DFT results

Crystal  Space group  System  Functional  E_vac − E_F [eV]  expt.
AgCu6  C2/m, no. 12  (001) facet, 17.2 Å slab  DFT-LDA  4.50  -
hcp gold  -  (10-10) facet, 15.1 Å slab  r²SCAN  5.23  Au (phase not stated): work function = 5.2 eV (high vacuum, free of Hg or oil contamination)